| crystal | system | theory | remark | no. of mobile electrons per dopant atom |
|---|---|---|---|---|
| AlP (F-43m) with Te replacing 3.12% of the P atoms (7.6×10²⁰ cm⁻³) | periodic array of neutral dopants, at the undoped r2SCAN lattice, no spin-orbit coupling | LAK on r²SCAN geometries | not checked against measurements | 1 |
| InGaZnO4:Sn (R3m) at a doping concentration of 4.9×10²⁰ cm⁻³ (4% of Zn replaced) | crystal with Ga and Zn in separate layers, periodic array of neutral dopants, at the undoped r2SCAN lattice, no spin-orbit coupling | LAK on r²SCAN geometries | not checked against measurements | 2 |